First-principles data

We ran MACE-MPA-0 (machine-learned potential) on BaAlO3 (Pm-3m, cubic) and found that its shear modulus (Hill average) is 62.41 GPa, its Young's modulus (Hill average) is 163.6 GPa, its elastic constant C11 is 204.5 GPa, its elastic constant C12 is 113.4 GPa, its elastic constant C44 is 77.10 GPa and its Poisson's ratio (Hill average) is 0.310. We ran GGA-PBEsol on ZrSeS (P-4m2, tetragonal) and found that its volume is 24 Å³ per atom.